compound & space group & functional & result \\
\hline
W2AlGe3 & P4mm & r²SCAN & V/N 15.0 A^3/atom \\
TlSrVS4 & P21/m & r2SCAN+rVV10 & calculated direct band gap with SOC 1.68 eV \\
RbLiCoCl4 & P21/m & r2SCAN+U+rVV10 & m_e* along b 34 m0 \\
Y12MgCu6 & Im-3 & r²SCAN & average Bader charge of Mg -1.90 e; average Bader charge of Cu -1.84 e \\
CoAu3(NH3)6(CN)6·2H2O & P-1 & r2SCAN+rVV10 & conduction-band effective mass at 2° from [011] 1.2 m0; conduction-band effective mass at 14° from [11−1] 14 m0; m_e* at 24° from a 19 m0 \\
Ca4InGe & C2/c & r²SCAN & N_3d(E_F) of Ca in states/(eV·Ca atom) 0.14; N_5s(E_F) of In in states/(eV·In atom) 0.007; N_5p(E_F) of In in states/(eV·In atom) 0.35; N_4s(E_F) of Ge in states/(eV·Ge atom) 0.023; N_4p(E_F) of Ge in states/(eV·Ge atom) 0.29 \\
Cu2Sb-type MnAlGe & P4/nmm & r²SCAN & ΔE_f -0.20 eV atom⁻¹ \\
Nb5Ga2Sb & I4/mcm & r²SCAN & ΔE_f -0.43 eV atom⁻¹ \\